HISS+SOC run on orthorhombic SrPbSb2O4Cl2 (space group Amm2) finished: lowest optical phonon at the zone centre (negative if imaginary) = 71.06 cm⁻¹
DFT-PBEsol run on LaCu3Ge (space group Cm) finished: lowest optical phonon at the zone centre (negative if imaginary) = 28.09 cm⁻¹
DFT-PBEsol run on orthorhombic Mg3SSe2 (space group Immm), -2% biaxial strain in the (001) plane finished: lowest optical phonon at the zone centre (negative if imaginary) = 106.9 cm⁻¹, mean lattice thermal conductivity at 300 K = 8.593 W/(m K), mean lattice thermal conductivity at 300 K with a single isotope of each element = 8.794 W/(m K)
DFT-r2SCAN run on monoclinic BAl2N3 (space group Cc), -1% biaxial strain in the (100) plane finished: lowest optical phonon at the zone centre (negative if imaginary) = 257.5 cm⁻¹, mean electronic relative permittivity = 4.465, long-wavelength refractive index (mean over directions) = 2.113
PET-MAD-S 1.6 (machine-learned potential) run on rhombohedral AgTlSe2 (space group R-3m), +1.2% biaxial strain in the (11-20) plane finished: lowest optical phonon at the zone centre (negative if imaginary) = 41.70 cm⁻¹
DFT (LDA) run on rhombohedral SnB2TiS6 (space group R-3), +1% biaxial strain in the (0001) plane, other dimensions held finished: lowest optical phonon at the zone centre (negative if imaginary) = 56.39 cm⁻¹
DFT-PBEsol run on NiCuAl (space group Cmcm), -2.4% biaxial strain in the (010) plane finished: lowest optical phonon at the zone centre (negative if imaginary) = 95.36 cm⁻¹
DFT-PBEsol run on orthorhombic Cd5S2Se3 (space group Imm2) finished: lowest optical phonon at the zone centre (negative if imaginary) = 34.21 cm⁻¹, mean lattice thermal conductivity at 300 K = 7.903 W/(m K), mean lattice thermal conductivity at 300 K with a single isotope of each element = 8.106 W/(m K)
DFT-r2SCAN run on tetragonal Pt4Pd3Si (space group I4/mmm), +3.38% shear strain between [110] and [001] finished: lowest optical phonon at the zone centre (negative if imaginary) = 68.66 cm⁻¹
r2SCAN+D3(BJ) run on 2H-CrS2 (space group P63/mmc), +5.4% shear strain between [11-20] and [0001] finished: lowest optical phonon at the zone centre (negative if imaginary) = 16.47 cm⁻¹
PET-MAD-S 1.6+D3(BJ) (machine-learned potential) run on tetragonal B3P2Sb (space group P-4m2) finished: lowest optical phonon at the zone centre (negative if imaginary) = 106.0 cm⁻¹
DFT-PBEsol run on Hf5Mg (space group P4/mmm) finished: lowest optical phonon at the zone centre (negative if imaginary) = 46.73 cm⁻¹